First-principles data

r²SCAN+rVV10 with HSE06 band edges run on h-boron nitride, Al on the B site, μi = μi(pure element) for every species (remark: not converged with the cell's size; not checked against measurements) finished: formation energy with Fermi level in mid gap = 2.39 eV, most stable charge with Fermi level in mid gap = 0.00 e
transition-state theory with Eckart tunneling on PBE0-D3(BJ)//ωB97X-D3(BJ) run on gas-phase reaction Al(CH3)3 + Si(OCH3)(OSiH3)3 → Al(CH3O)(CH3)2 + Si(CH3)(OSiH3)3, second reactant: a molecular model of a methoxy group; surface modeled: silica (remark: not checked against measurements) finished: log10 of the rate constant in cm³ molecule⁻¹ s⁻¹ (100 °C, high-pressure limit) = -20.1, log10 of the rate constant in cm³ molecule⁻¹ s⁻¹ (200 °C, high-pressure limit) = -19.5, log10 of the rate constant in cm³ molecule⁻¹ s⁻¹ (300 °C, high-pressure limit) = -19.0, log10 of the rate constant in cm³ molecule⁻¹ s⁻¹ (400 °C, high-pressure limit) = -18.6
scalar-relativistic r²SCAN run on isolated neutral Mn–Hg diatomic system, ΔE = E_pair − ΣE_atom, lowest electronic state identified (remark: not checked against measurements) finished: interaction energy (0.7 Å apart) = 762.9 eV, interaction energy (0.8 Å apart) = 444.5 eV, interaction energy (0.9 Å apart) = 271.1 eV, interaction energy (1 Å apart) = 171.5 eV, interaction energy (1.1 Å apart) = 112.0 eV, interaction energy (1.2 Å apart) = 75.28 eV
r2SCAN run on amorphous InGaZnO4, Zn atom (bonded to 4 O at 1.93 to 2.03 Å), defect-free, quenched sample 5 (remark: such values missed their lab check; a learned potential made the glass) finished: quadrupole coupling C_Q of ⁶⁷Zn = -20.7 MHz, field-gradient asymmetry η = 0.82
B2GP-PLYP-D3(BJ)//ωB97X-D3(BJ) run on the gas-phase dissociation ZnH(OH) → Zn(OH) + H (remark: not checked against measurements) finished: bond dissociation energy at 0 K = 3.37 eV
DD-PBE0 on HSE06 geometries run on alpha-quartz SiO2 (P3221), C on Si's site next to a vacancy of O, charge -1, spin 1/2, about C1 symmetry, nucleus: O with 1 C at 1.38 Å and 1 Si at 1.64 Å, 1.38 Å from the atom with the most spin finished: isotropic ¹⁷O hyperfine coupling a = -25.3 MHz, axial ¹⁷O hyperfine coupling b (A∥ = a + 2b) = -12.5 MHz, quadrupole coupling eQVzz/h of ¹⁷O = -9.92 MHz, net spin on the atom (in its Voronoi cell) = 0.067 electrons
CCSD(T)//ωB97X-D3(BJ) run on the gas-phase dissociative electron attachment e⁻ + RhF(OH) → Rh(OH)⁻ + F (remark: not checked against measurements; a ground state's spin is unsure) finished: thermochemical threshold energy at 0 K = 3.32 eV
rev-vdW-DF2 run on β-Si₃N₄(0001) with NH₂ and NH coverages of 6.0 and 6.0 nm⁻², band of the bend of NH bonded to two Si (mixed with the Si-N stretch of NH2 bonded to Hf and Si; the 3rd highest in wavenumber of 4 such; one mode per cell) at the reacting site before the step N-HfCl3* + NH3 → N-HfCl2(NH2)* + HCl (earlier: HfCl4 binds at N-H and loses Cl as HCl), supercell cross-section 1.5 nm² (remark: such values missed their lab check in r2SCAN+rVV10; less sure, as it couples to atoms that were held) finished: harmonic wavenumber = 757 cm-1
CCSD(T)//ωB97X-D3(BJ) run on gas-phase diatomic SnF dissociating to Sn + F (remark: not checked against measurements; an atom's spin-orbit lowering may be too small) finished: bond dissociation energy at 0 K = 4.90 eV
PBEsol run on Ta3Ru5B2 (P4/mbm), r2SCAN structure finished: product ρλ of resistivity and mean free path (constant mean free path, along a) = 252 ×10⁻¹⁶ Ω m², product ρλ of resistivity and mean free path (constant mean free path, along c) = 15.2 ×10⁻¹⁶ Ω m², product ρλ of resistivity and mean free path (constant mean free path, from the conductivity's mean over directions) = 40.7 ×10⁻¹⁶ Ω m²
HSE06 on r²SCAN+rVV10 geometries run on α-PbO2-type TiO2 with 4 Al for Ti and 2 O vacancies in 16 formula units, stress-free, lowest-energy arrangement identified (remark: the same calculation in r2SCAN+rVV10 missed its lab check; these methods wrongly put other TiO2 phases below rutile; the α-PbO2-type cell's phonons weren't tested) finished: energy relative to the rutile phase = 41.2 meV per formula unit
r2SCAN run on cubic carbon (Fd3̄m, No. 227), sheared along [001] on (110), cell otherwise free to relax finished: shortest C-C distance (among the unstrained crystal's neighbours, at the highest stress) = 1.45 Å, longest C-C distance (among the unstrained crystal's neighbours, at the highest stress) = 1.78 Å
r2SCAN run on wurtzite AlN:Sc with 50% cation substitution and Sc columns running along the c axis, Al₂₄Sc₂₄N₄₈ cell relaxed to zero stress, spatially uniform P reversal passing through the layered hexagonal configuration (remark: not checked against measurements) finished: switching barrier = 50.1 meV per formula unit, energy of the reversed state relative to the start, with the dopants left in place = -0.1 meV per formula unit
HSE06 run on an adatom of Au on free-standing monolayer MoS2 (2H) under 2% biaxial tension (remark: not checked against measurements) finished: binding energy of the free neutral atom to the sheet (positive if bound) = 0.46 eV
CCSD(T)//PBE0-D3(BJ) run on the gas-phase reaction CH3N(CH3)CH2CHNCH3 → HN(CH3)2 + CH2CHNCH2 (remark: the same calculation in ωB97M-V missed its lab check on main-group barriers) finished: activation enthalpy at 298 K (one step) = 303.6 kJ/mol
rev-vdW-DF2 run on CH2CCHCCH adsorbed on Al-terminated RuAl(100) finished: zero-point energy change on adsorption = 0.04 eV, net Bader charge on the adsorbate = -3.25 e, work function change on adsorption (one adsorbate per 1.07 nm²) = 0.17 eV, highest harmonic wavenumber of the adsorbate = 2991 cm-1
ωB97M-V/SMD//B3LYP-D4 run on reaction Sn(OH)₃-OSn(OH)₃ + HO₂⁻ (aq, Sn-O cleavage, anion O-O bond kept, SnO₂ cluster model), 3 additional explicit H₂O, etchant at 1 mol L⁻¹, path starting with binding of the new group at the metal center (remark: this method missed its lab check; the metal has fewer neighbors than in many solids, so may react far more easily than its film; the metal may hold too few waters; ωB97M-V's barriers on metals are below measured ones; forms with a further bridge, which can be much lower, were left out) finished: Gibbs energy barrier at 25 °C (largest rise from the reactants or any minimum reached first) = 38.1 kJ/mol, log10 of the Eyring rate per bond in s⁻¹ (25 °C, 1 mol/L of etchant) = 6.1
RPBE//rev-vdW-DF2 run on CHC-covered Si-terminated ZrSi₂(021) (c < a < b setting), cell cross-section 0.92 nm^2 (remark: not checked against measurements) finished: mean formation energy per adsorbate (1.1 per nm², against CH4(g) and H2(g)) = 3.42 eV, mean formation energy per adsorbate (2.2 per nm², against CH4(g) and H2(g)) = 3.45 eV, mean formation energy per adsorbate (3.3 per nm², against CH4(g) and H2(g)) = 3.49 eV, mean formation energy per adsorbate (5.5 per nm², against CH4(g) and H2(g)) = 3.63 eV, mean formation energy per adsorbate (6.6 per nm², against CH4(g) and H2(g)) = 3.66 eV
r²SCAN+rVV10 with HSE06 band edges + a hydrogenic model with r²SCAN's band mass run on 2H-molybdenum ditelluride, Ta on the Mo site, under the most favourable growth conditions for the dopant, Δμ_Ta = -0.56 eV and Δμ_Mo = -0.2 eV relative to the elemental phases (remark: not checked against measurements) finished: formation energy with Fermi level at valence band top (charge 0) = 0.42 eV
PBEsol run on polar orthorhombic (Pca21) HfO₂, coherent (nucleation-free) switching through Pbcm, oxygen shifting across the cation planes, (111) film, -2% biaxial strain (remark: not checked against measurements) finished: switching barrier = 155.3 meV per formula unit, spontaneous polarization (half the charge switched along c) = 66.0 μC/cm²
r²SCAN+rVV10 on rev-vdW-DF2 geometries run on clean Mo(110), ordered monolayer of the thiol C11H24S (R-SH → RS* + ½ H2, R = undecyl), 2-molecule cell, 4.09 molecules/nm² (remark: not checked against measurements) finished: reaction energy per molecule (from the uncoated surface and the gas, negative if favourable) = -3.52 eV, work function of the uncoated surface = 4.77 eV
PBEsol at r²SCAN's lattice run on silicon, complex of a substitutional N dopant and interstitial F, charge 0, C1 but nearly Cs symmetry, local vibrational mode: the highest of 3, mainly a stretch of Si-F finished: harmonic wavenumber (64-site cell, one k-point) = 791 cm-1
HSE06 on r²SCAN geometries run on GaN (space group P63mc) doped with 2.7×10²¹ cm⁻³ Sn (6.25% of the Ga sublattice), periodic charge-neutral doping, pristine r2SCAN lattice constants, SOC not included (remark: not checked against measurements) finished: band velocity relative to the undoped band's (corrected for the array's band folding, at the Fermi surface) = 0.92, spectral weight kept by the unfolded band (at the Fermi surface) = 72 %, share of the band on Sn (at the Fermi surface) = 14 %, share of the band on the replaced atom before doping (at the Fermi surface) = 2.1 %
rev-vdW-DF2 run on SiHF₃/Ir(211) (remark: this method missed its lab check) finished: adsorption energy (negative if bound) = -0.26 eV, formation energy (against HF(g), SiH4(g) and H2(g)) = -4.17 eV
HSE06 run on missing O atom near the interface of amorphous SiO₂ with amorphous InGaZnO₄, 3.3 Å deep in a-InGaZnO₄, measured from interface 1 (remark: one site in one model; shallow levels aren't counted; includes a wider rearrangement of the stack; a lower structure may be missing) finished: stable charge across the gap of amorphous InGaZnO4 = 2 e
B3LYP-D4/C-PCM with no outer waters run on [Ru(NH₃)₆]³⁺ dissolved in water, spin-1/2 octahedral complex finished: bond length from Ru to ammonia = 2.118 Å
r²SCAN + Landauer transport run on the hcp Ru(10-10) / 6.9 Cl atoms per nm² / hcp Ru(10-10) junction, listed from the bottom up, close-packed rows parallel (remark: this method missed its lab check on sharp joins of pure metals; an idealized interface; it has moments that may be an artifact) finished: specific resistance = 1.12 fΩ m², mean electron reflection probability = 61.2 %, Landauer conductance per area = 0.5485 ×10¹⁵ S/m²
PBE0-D3(BJ)/SMD//B3LYP-D4 run on aqueous MoO₂(OH)-OMoO₂OH + HF + H₃O⁺ reaction (Mo–O cleavage, MoO₃ cluster model), 3 extra explicit H2O, [preassociated etchant] = 1 M, via initial coordination of the entering group to the metal (remark: this method missed its lab check; in ωB97M-V/SMD it lies below a neighboring minimum, so is no barrier from that side; includes the metal's uptake of water; the metal may hold too few waters; forms with a further bridge, which can be much lower, were left out) finished: Gibbs energy of the first transition state relative to the separated reactants (Mo-F forms and H transfer, 25 °C) = 21.1 kJ/mol, Gibbs energy of the third transition state relative to the separated reactants (Mo-O breaks, 25 °C) = 34.3 kJ/mol
ωB97M(2)//PBE0-D3(BJ) run on gas-phase reaction Zr(NMe2)3(NEt2) → ZrH(NMe2)3 + EtN=CHMe (remark: not checked against measurements; the saddle lies below the separated products) finished: activation enthalpy at 298 K (one step) = 152.5 kJ/mol
r²SCAN+rVV10 run on non-crystalline Al₂O₃, reaction Al-O + H2S → Al-SH + H-O of one molecule with one Al-O bond, adsorbate-free starting structure, one typical 1.82 Å bond, first shell of the target Al: 5 O, of the leaving O: 3 Al at 118° and 132° to the bond (remark: a learned potential made the glass) finished: Bader charge of the attacked Al = 2.51 e, Bader charge of the leaving O = -1.66 e
r²SCAN+rVV10 run on antiparallel two-layer stack with HfSe₂ below, PtSe₂ above and atomic planes ordered AbC AcB from the bottom up, stacking notation starts at the bottom, capitals mark anions, common in-plane lattice imposed on the layers (remark: not checked against measurements) finished: valence band maximum relative to the vacuum above (at Γ) = -5.850 eV, share of the valence band maximum on layer 1 from the bottom = 94 %, share of the valence band maximum on layer 2 from the bottom = 6 %, conduction band minimum relative to the vacuum above (at M) = -5.044 eV, share of the conduction band minimum on layer 1 from the bottom = 99 %, share of the conduction band minimum on layer 2 from the bottom = 1 %
HSE06 run on NiAs-type IrSn (P6₃/mmc, No. 194) (remark: not checked against measurements) finished: Fermi surface area summed over both spins = 26.9 Å⁻², mean Fermi velocity = 10.9 ×10⁵ m/s, density of states at the Fermi level = 0.313 states/(eV atom)